Computed values

According to vdW-DF2, Sr3Ag2PdZn3Ga3 in Cm (remark: doubtful) has a SrPdZnGa–SrAgZnGa mixing energy (R3m endmembers as reference) of 5.267 meV atom⁻¹.